First-principles data

crystal & method & remark & work of separation [J/m²] \\
\hline
Cmcm YSi(111) on F-43m ZnS(110) & r2SCAN+rVV10 & this method failed a lab check: work of separation & 1.35 \\